{"compound": "monoclinic C₆H₈N₂O₂S₂", "space_group": "P2₁/c, no. 14", "method": "hybrid DFT (HSE06)", "computed band-gap energy [eV]": 3.96}
{"compound": "monoclinic CuK₂AsCl₆", "space_group": "C2, no. 5", "method": "hybrid DFT (HSE06)", "computed band-gap energy [eV]": 2.14}
{"compound": "rhombohedral ZrTeS", "space_group": "R3m, no. 160", "method": "hybrid DFT (HSE06)", "computed band-gap energy [eV]": 0.20}
{"compound": "triclinic C₆H₁₀Cl₂N₂O", "space_group": "P1̄, no. 2", "method": "hybrid DFT (HSE06)", "computed band-gap energy [eV]": 4.58}
{"compound": "tetragonal Ca₂RbCs₂F₇", "space_group": "I4/mmm, no. 139", "method": "hybrid DFT (HSE06)", "computed band-gap energy [eV]": 8.30}
{"compound": "BaGa3Sn", "space_group": "I4mm", "method": "DFT (r2SCAN)", "computed band-gap energy [eV]": 0.00}
{"compound": "Cs2RbMnO4", "space_group": "Imm2", "method": "hybrid DFT (HSE06)", "computed band-gap energy [eV]": 3.73}
{"compound": "BaMgS2", "space_group": "Cmcm", "method": "hybrid DFT (HSE06)", "computed band-gap energy [eV]": 3.22}
{"compound": "La4RuGa3", "space_group": "Pmm2", "method": "DFT (r2SCAN)", "computed band-gap energy [eV]": 0.00}
{"compound": "trigonal GaLuTeO₆", "space_group": "P312, no. 149", "method": "hybrid DFT (HSE06)", "computed band-gap energy [eV]": 5.05}
{"compound": "cubic AlIn₇P₈", "space_group": "F4̄3m, no. 216", "method": "GW (G0W0 from r2SCAN)", "computed band-gap energy [eV]": 1.75}
{"compound": "tetragonal NdOBr", "space_group": "P4/nmm, no. 129", "method": "hybrid DFT (HSE06)", "remark": "4f levels left out", "computed band-gap energy [eV]": 5.65}
{"compound": "tetragonal CoYSrO₄", "space_group": "I4mm, no. 107", "method": "hybrid DFT (HSE06)", "computed band-gap energy [eV]": 3.03}
{"compound": "MgNiRh4Ga2", "space_group": "P4/mmm", "method": "DFT (r2SCAN)", "computed band-gap energy [eV]": 0.00}
{"compound": "trigonal PdEuTeO₆", "space_group": "P312, no. 149", "method": "hybrid DFT (HSE06)", "computed band-gap energy [eV]": 0.51}
{"compound": "C13H8N2OTe", "space_group": "C2", "method": "hybrid DFT (HSE06)", "computed band-gap energy [eV]": 1.98}